Computed values

| Compound | Space group | Case | Method | Remark | E$_{surf}$ [J/m2] |
|---|---|---|---|---|---|
| NdCuCl$_4$ | I4$_1$/a | (100) facet | r2SCAN+rVV10 | - | 0.4 |
| ZnBe$_3$Te$_4$ | I$\bar{4}$2m | (102) facet | r2SCAN+rVV10 | - | 0.5 |
| AcBiO$_2$Te | Cmcm | (130) facet | r2SCAN+rVV10 | - | 0.8 |
| GaSiSe | P6$_3$mc | (10$\bar{1}$5) facet | r2SCAN+D4 | may be polar | 1.0 |
| PtGe$_3$O$_8$ | P$\bar{4}$2$_1$m | (100) facet | DFT-r2SCAN | - | 1.4 |
| Zr$_2$Fe$_3$Co | R$\bar{3}$m | (12$\bar{3}$2) facet | DFT-r2SCAN | - | 2.4 |
| CuGa2O2(PO4) | C2/c | (021) surface | DFT-r2SCAN | - | 0.6 |
| Na$_3$VO$_4$ | Pnma | (011) facet | DFT-r2SCAN | perhaps lowered by a distortion | 0.5 |
| YFeNiSi$_2$ | I$\bar{4}$m2 | (103) facet | DFT-r2SCAN | - | 1.6 |
| Mg5Bi2Te2 | P-4m2 | (001) surface | r2SCAN+rVV10 | - | 0.6 |
| InAlTe$_2$ | I4/mcm | (100) facet | DFT-r2SCAN | - | 0.2 |
| Mg$_5$Bi$_2$Se$_2$ | I$\bar{4}$2d | (112) facet | r2SCAN+rVV10 | may be polar | 0.6 |
| Zn$_2$AlSiPSe$_4$ | C222 | (010) facet | DFT-r2SCAN | - | 0.5 |
| orthorhombic langbeinite-type K$_2$Ca$_2$(SO$_4$)$_3$ | - | (010) facet | DFT-r2SCAN | - | 0.6 |
| hexagonal MgB$_2$ | - | (11$\bar{2}$2) facet | DFT-r2SCAN | - | 2.0 |
| Co$_{21}$Ga$_2$B$_6$ | Fm$\bar{3}$m | (100) facet | DFT-r2SCAN | - | 2.4 |
| Ni$_3$Ga$_3$Ge$_2$ | R3m | (0001) facet, spin polarisation off | DFT-r2SCAN | - | 1.2 |
| CaIrIn$_4$ | Pmma | (111) facet | DFT-r2SCAN | - | 0.9 |
| CsCaAlTe$_3$ | Cmcm | (010) facet | r2SCAN+rVV10 | - | 0.3 |
| Mg$_3$Pt$_5$B | P6$_3$/mcm | (11$\bar{2}$2) facet | DFT-r2SCAN | perhaps lowered by a distortion | 1.2 |
| CaCdBe$_2$F$_8$ | I$\bar{4}$ | (110) facet | DFT-r2SCAN | - | 0.8 |
| Cu$_3$O$_2$(O$_2$) | P$\bar{1}$ | (021) facet | r2SCAN+U+rVV10 | - | 1.2 |
| LiNb2S4 | R-3m | (0001) surface | r2SCAN+rVV10 | - | 0.2 |
| MgRh$_3$B | Pm$\bar{3}$m | (111) facet | r2SCAN+rVV10 | - | 2.3 |